DFT results

| Formula | Symmetry | System | Theory | Remark | Result |
|---|---|---|---|---|---|
| scandium rhodium aluminum silicide (Sc₃RhAl₃Si₂) | P6̄2m | - | the RPA on the bulk modulus (on r²SCAN's orbitals) | - | bulk modulus by the RPA 115 GPa |
| MgGa₂SiN₄ | I4̄2m | - | r2SCAN | - | density 4.70 g/cm³; energy above competing phases 29 meV/atom; cohesive energy 4.88 eV/atom |
| Sb₃AsS₆ | Pmc2₁ | - | diffusion Monte Carlo on cohesion (with LDA's fixed nodes, against r²SCAN+rVV10) | - | correction by diffusion Monte Carlo to the cohesive energy -0.33 eV per atom |
| V(BF4)2 | C2/m | - | the RPA on the spins' coupling (on r²SCAN+U's orbitals) | too small to rank the orders | lead of parallel spins by the RPA 0.0 meV per magnetic atom |
| hafnium tungsten nitride (HfWN₂) | Pnma | - | PBEsol+DMFT at 600 K, paramagnetic | - | mass enhancement by DMFT 1.05; electronic heat capacity coefficient γ by DMFT, per formula unit 2.6 mJ/(mol K²); instantaneous local moment by DMFT 1.649 μB; lasting local moment by DMFT 0.07 μB; paramagnet's gap by DMFT 0.0 eV |
| K₂TeI₆ | P2₁/c | (102̄) facet | r²SCAN+rVV10 | - | ionization energy 6.20 eV |
| CaNiGe3 | I4mm | temperature: 1600, phases: melt | r2SCAN | - | density of the melt at 1600 K, by ab initio dynamics 4.72 g/cm³; mean diffusion coefficient of the melt's atoms at 1600 K, by ab initio dynamics 3.9 10⁻⁵ cm²/s; density of states at the Fermi level of the melt at 1600 K, by ab initio dynamics 0.49 per eV and atom |
| Sr3(AsO4)2 | R-3m | - | AFQMC on cohesion (against r²SCAN) | - | correction by AFQMC to the cohesive energy 0.01 eV per atom |
| magnesium copper arsenide (MgCuAs) | F4̄3m | (100) facet | r2SCAN | - | surface energy 0.87 J/m² |
| manganese gallium germanide (MnGaGe) | P4/nmm | - | PBEsol+DMFT at 600 K with a fixed double counting | - | magnetic ions' share of the states at the poorer edge of the gap by DMFT, taken as 0 if there is no gap or a wide band sets it 0.00 %; mean lasting moment of the Mn atoms by DMFT 2.55 μB |
| Mn2Fe7 | P-3m1 | (01-13) surface | r2SCAN | - | work function 3.86 eV |
| hafnium titanium nitride (Hf₃TiN₄) | Pm3̄m | double counting: following, bands: pbesol, kelvin: 600 | PBEsol+DMFT at 600 K | - | magnetic ions' share of the states at the poorer edge of the gap by DMFT, taken as 0 if there is no gap or a wide band sets it 0.00 % |
| AlSiTe₃ | R3̄ | - | r2SCAN | - | magnetic moment 0.00 μB per atom |
| AgAl3As2Se2 | P-4m2 | - | HSE06 | - | calculated band gap 2.07 eV |
| strontium manganese oxide (SrMn₄O₈) | C2/m | - | r2SCAN | - | shear modulus 44 GPa; Young's modulus 113 GPa |
| Mg(BF4)F | C2/c | - | r²SCAN+rVV10 | - | formation energy -3.42 eV per atom |